Calculated properties

When a neutral Ga_{B} center in tetragonal B1 Ga2 La1 Ru2 (#123) (24-site supercell, all Δμ = 0 relative to the elemental phases) is calculated with HSE06 (remark: doubtful: it includes the strain energy of another functional's geometry), the E_f is 1.6 eV. We ran HSE06 on the (100) surface of Cd5S2Se3 (Imm2) (8.5 Å film) and found that its EA is 4.0 eV. We ran PBEsol on a Se_{Ga} center in β-GaN (1/16 substitution) and found that its net spin magnetisation per cell is 1 Bohr magnetons and its maximum local spin moment is 0.332 Bohr magnetons. We ran PBEsol on tetragonal Al3 Ti2(110) (#83) (d_slab = 17.7 Å) and found that its calculated energy gap is 0.0 eV.